Computed values

r²SCAN predicts that Sr2Ni3CuSi2 [P3m1] has a phonon-limited resistivity at 300 K of 11.0 μΩ cm. r²SCAN predicts that BaSrGa2Ge2 [P63/mmc] has a phonon-limited resistivity at 300 K of 130.0 μΩ cm. PBEsol + SOC predicts that yttrium tritelluride [Cmcm] has a phonon-limited resistivity at 300 K of 18.0 μΩ cm. r²SCAN predicts that Zn₃Rh₂Sr₂ [C2/m] has a phonon-limited resistivity at 300 K of 26.0 μΩ cm. PBEsol + SOC predicts that Ir₂MgSrSi [P4/nmm] has a phonon-limited resistivity at 300 K of 18.0 μΩ cm. r²SCAN gives Ni₄Zr₃Ge₄ [Immm] a phonon-limited resistivity at 300 K of 45.0 μΩ cm. PBEsol + SOC gives ZrSi2-type hafnium disilicide a phonon-limited resistivity at 300 K of 17.0 μΩ cm. Experimentally, it has a resistivity of 60 μΩ cm (orthorhombic, 298 K). r²SCAN gives In₂Ni₂La [C2/m] a phonon-limited resistivity at 300 K of 25.0 μΩ cm. r²SCAN gives BaMgAgGe2 [I-4m2] a phonon-limited resistivity at 300 K of 18.0 μΩ cm. r²SCAN gives MoP [I41md] a phonon-limited resistivity at 300 K of 28.0 μΩ cm. r²SCAN gives WC-type vanadium(III) nitride a phonon-limited resistivity at 300 K of 20.0 μΩ cm. When VN (NaCl type, Fm-3m) is measured, the resistivity is 85.9 μΩ cm (298 K). PBEsol + SOC predicts that Y2Au3GaAl4 [P-4m2] has a phonon-limited resistivity at 300 K of 21.0 μΩ cm. r²SCAN predicts that AlGaBa₃Ge₂ [Imm2] has a phonon-limited resistivity at 300 K of 100.0 μΩ cm. r²SCAN predicts that CoCaSi [P4/nmm] has a phonon-limited resistivity at 300 K of 21.0 μΩ cm. r²SCAN gives HgPdLa [P6̄2m] a phonon-limited resistivity at 300 K of 50.0 μΩ cm. r²SCAN gives Ag₂Pd [C2/m] a phonon-limited resistivity at 300 K of 2.0 μΩ cm. PBEsol + SOC predicts that La₂BaTe₃ [P3̄m1] has a phonon-limited resistivity at 300 K of 40.0 μΩ cm. r²SCAN gives half-Heusler BiNiZr a phonon-limited resistivity at 300 K of 52.0 μΩ cm. PBEsol predicts that L12 Fe₃Ge has a phonon-limited resistivity at 300 K of 24.0 μΩ cm. PBEsol + SOC predicts that InIr₂Sc [P4/mmm] has a phonon-limited resistivity at 300 K of 13.0 μΩ cm. r²SCAN predicts that NiSrGe₂ [Cmcm] has a phonon-limited resistivity at 300 K of 27.0 μΩ cm. r²SCAN predicts that L21 InNi₂Sc has a phonon-limited resistivity at 300 K of 14.0 μΩ cm. r²SCAN predicts that Pd₁₅P₂ [R3̄] has a phonon-limited resistivity at 300 K of 19.0 μΩ cm. r²SCAN gives CsCl-type ZnZr a phonon-limited resistivity at 300 K of 28.0 μΩ cm. r²SCAN gives MgEr₂Ge₂ [P4/mbm] a phonon-limited resistivity at 300 K of 32.0 μΩ cm. PBEsol + SOC predicts that Ir₂RhMg [Imm2] has a phonon-limited resistivity at 300 K of 12.0 μΩ cm. PBEsol predicts that ScMnPt6 [P4/mmm] has a phonon-limited resistivity at 300 K of 15.0 μΩ cm. r²SCAN gives Co₂HfSi₂ [I4/mmm] a phonon-limited resistivity at 300 K of 12.0 μΩ cm. PBEsol predicts that CoNi5 [Cmmm] has a phonon-limited resistivity at 300 K of 1.9 μΩ cm. r²SCAN gives L21 GaTiNi₂ a phonon-limited resistivity at 300 K of 65.0 μΩ cm. PBEsol predicts that InCo₂Nd [Pmma] has a phonon-limited resistivity at 300 K of 47.0 μΩ cm. r²SCAN gives L12 Pd₃Sc [Pm3̄m] a phonon-limited resistivity at 300 K of 11.0 μΩ cm.